tetragonal Be9C3N2 (#119) was studied in HSE, where its calculated minimum vertical gap between the valence and conduction bands equals 2.69 eV. Within r²SCAN, monoclinic Cu3AuO4(001) surface (#10) is found to have a surface energy γ of 0.26 J m⁻².